Calculated properties

Q: What does DFT-PBEsol give for NaAlSe2 (I-42d)?
A: The mean electron effective mass is 0.22 m_e.